Compound, Case, Theory, Remark, Result
unsupported 8-cation-layer HfO₂ (-101) slab cleaved from the monoclinic P21/c phase, H₂O uptake: 5 per 35 Å² per face, r2SCAN+rVV10, not checked against measurements, "interlayer spacing between cation layers 1 and 2 (numbered from the surface, averaged over both faces) 1.877 angstrom; interlayer spacing between cation layers 2 and 3 (numbered from the surface, averaged over both faces) 2.017 angstrom; interlayer spacing between cation layers 3 and 4 (numbered from the surface, averaged over both faces) 1.974 angstrom; interlayer spacing between cation layers 4 and 5 (numbered from the surface, averaged over both faces) 1.963 angstrom"
freestanding 12-cation-layer (010) slab cleaved from bulk C2/m β-Ga₂O₃, "clean slab, indexed to a 12.2 × 3.0 × 5.8 Å bulk cell", r2SCAN+rVV10, not checked against measurements, "interlayer spacing between cation layers 1 and 2 (numbered from the surface, averaged over both faces) 1.739 angstrom; interlayer spacing between cation layers 2 and 3 (numbered from the surface, averaged over both faces) 1.473 angstrom; interlayer spacing between cation layers 3 and 4 (numbered from the surface, averaged over both faces) 1.550 angstrom; interlayer spacing between cation layers 4 and 5 (numbered from the surface, averaged over both faces) 1.504 angstrom; interlayer spacing between cation layers 5 and 6 (numbered from the surface, averaged over both faces) 1.530 angstrom; interlayer spacing between cation layers 6 and 7 (numbered from the surface, averaged over both faces) 1.511 angstrom"
"substrate-free ultrathin film of anatase-type TiO₂ (parent space group I41/amd, (110) orientation, 12 cation layers)", H₂O uptake: 3 per 25 Å² per face, r2SCAN+rVV10, not checked against measurements; some molecules are loosely bound and turn easily; sensitive to the arrangement of H, interlayer separation Δz between cation planes 1 and 2 (plane 1 on the higher-vacuum-level side) 1.317 angstrom; interlayer separation Δz between cation planes 2 and 3 (plane 1 on the higher-vacuum-level side) 1.349 angstrom; interlayer separation Δz between cation planes 3 and 4 (plane 1 on the higher-vacuum-level side) 1.328 angstrom; interlayer separation Δz between cation planes 4 and 5 (plane 1 on the higher-vacuum-level side) 1.340 angstrom; interlayer separation Δz between cation planes 5 and 6 (plane 1 on the higher-vacuum-level side) 1.327 angstrom; interlayer separation Δz between cation planes 6 and 7 (plane 1 on the higher-vacuum-level side) 1.343 angstrom
unsupported 6-cation-layer ZrO₂ (010) slab cleaved from the monoclinic P21/c phase, H₂O uptake: 2 per 27 Å² per face, r2SCAN+rVV10, not checked against measurements, "interlayer spacing between cation layers 1 and 2 (numbered from the surface, averaged over both faces) 2.624 angstrom; interlayer spacing between cation layers 2 and 3 (numbered from the surface, averaged over both faces) 2.620 angstrom; interlayer spacing between cation layers 3 and 4 (numbered from the surface, averaged over both faces) 2.618 angstrom"
freestanding (100)-oriented rutile SnO₂ (P42/mnm) film 6 cation layers thick, "1 added O per 30 Å² on each face, bound as peroxide, 2×1 supercell", r2SCAN+rVV10, not checked against measurements, "interlayer spacing between cation layers 1 and 2 (numbered from the surface, averaged over both faces) 2.396 angstrom; interlayer spacing between cation layers 2 and 3 (numbered from the surface, averaged over both faces) 2.377 angstrom; interlayer spacing between cation layers 3 and 4 (numbered from the surface, averaged over both faces) 2.377 angstrom"
a free-standing (110) film of 4 cation layers cut from rutile (P42/mnm) GeO2, "2×1 cell, with 2 NH3 taken up on each face per 36 Å² cell", r2SCAN+rVV10, not checked against measurements, "interlayer spacing between cation layers 1 and 2 (numbered from the surface, averaged over both faces) 3.116 angstrom; interlayer spacing between cation layers 2 and 3 (numbered from the surface, averaged over both faces) 3.112 angstrom"